DFT results

When CdFe6Ta (P4/mmm) is calculated with PBEsol, the volume is 12.7 Å³/atom.

When YHf2Al4 (I4/mmm) (-0.8% biaxial strain in the (001) plane) is calculated with MACE-MPA-0 (machine-learned potential), the volume is 19.6 Å³/atom.

We ran PBEsol on Mn2CrSiS6 (R3) and found that its formation energy is -0.63 eV/atom.

We ran LDA on R-Nb2O5 (C2/m) (+1.5% biaxial strain in the (100) plane, other dimensions held) and found that its hole mass (harmonic mean over directions) is 1.959 m_e.

We ran HSE06 on Mg2Pb3S3Se2 (Imm2) and found that its longest distance from Se to its first shell of neighbours is 2.987 Å.

When GeMg3O (Pm-3m) is calculated with PBEsol, the bulk modulus is 80 GPa.

When MoV9W (Cm) (at 4.5 GPa) is calculated with MACE-MPA-0 (machine-learned potential), the volume is 13.6 Å³/atom.

When HP1-silicon disulfide (+3.6% shear strain between [010] and [100]) is calculated with BLYP+D3, the calculated band gap is 2.88 eV.

When MgMn2NbO6 (P1) is calculated with PBEsol, the lowest optical phonon at the zone centre (negative if imaginary) is 142.6 cm⁻¹.

When BiCsNaTl (R3m) is calculated with HSE06 (remark: doubtful: it includes the strain energy of another functional's geometry), the formation energy is -0.34 eV/atom.

We ran r²SCAN on Co2GeLa2 (R-3m) and found that its volume is 24.5 Å³/atom.

We ran HSEsol on BaNiP4Pd (I-4m2) (-1% uniaxial strain along [100]) and found that its density of states within about 0.2 eV of the Fermi level is 0.232 states/eV per atom, its energy relative to the unstrained cell is 0.503 meV/atom and its uniaxial stress, positive in tension is -0.648 GPa.